| Compound | Symmetry | System | Theory | Result | lab value |
|---|---|---|---|---|---|
| Ag5Al | P-62m, #189 | (0001) surface | the study of adsorption in HSE06 (starting from r2SCAN's structures) | HSE06 adsorption energy of H -0.09 eV | - |
| Ta3VSb12O32 | P1, #1 | - | DFT-r2SCAN | volume 13.2 Å³ per atom | - |
| Cu11As | P4/mmm, #123 | - | DFT-r2SCAN | volume 11.9 Å³ per atom | - |
| NaCdInBr4 | Pnma, #62 | - | DFT-r2SCAN | bulk modulus 19 GPa | - |
| Ta2GaN | P63/mmc, #194 | single oxygen impurity atom | DFT-r2SCAN | solution energy of O on the N site -2.80 eV; E_sol(O_N) at the solubility limit 1.31 eV; relaxation volume of O on the N site 0.3 Å3 | - |
| TlAl3V4O16 | R-3, #148 | - | r2SCAN+rVV10 | total magnetic moment per atom 0.00 μB/atom | - |
| monoclinic CaSi2O5 | - | F at an interstitial site (F_i) | r2SCAN, against HSE06's band edges | defect donor level below the conduction band edge 5.46 eV | - |
| Ga2Nb5N4 | P-6m2, #187 | (0001) surface | DFT-r2SCAN | workfunction 4.49 eV | - |
| MoRu2 | P63/mmc, #194 | - | DFT-r2SCAN | E_form 0.06 eV per atom | - |
| rock-salt gallium nitride | Fm-3m, #225 | - | DFT (LDA) | total magnetic moment per atom 0.00 μB/atom | - |
| La3MgN | Pm-3m, #221 | - | r2SCAN+rVV10 | bulk modulus 60 GPa | - |
| hexagonal tantalum disilicide | - | (11-21) surface | DFT-r2SCAN | workfunction 4.40 eV | TaSi2 (P6222): work function 4.71 eV (298 K) |